Simulation summary

[r²SCAN] rhombohedral ScCaS₂ [R3̄m]: formation energy = -2.2 eV per atom